Simulation summary

formula & space group & functional & result \\
\hline
tetragonal Co5Pt2PdNi2 & P4/mmm, #123 & PBEsol & ρ 12.65 g cm⁻³; average nearest-neighbour interatomic distance 2.508 Å; unit-cell parameter a 2.595 Å; c 17.71 Å; average distance from the Co site to its 12 nearest neighbors 2.566 Å \\
orthorhombic NiCo2CuSn2 & Immm, #71 & PBEsol & ρ 9.411 g cm⁻³; average nearest-neighbour interatomic distance 2.485 Å; unit-cell parameter a 3.606 Å; unit-cell edge length b 3.777 Å; c 12.37 Å; average distance from the Co site to its 9 nearest neighbors 2.551 Å \\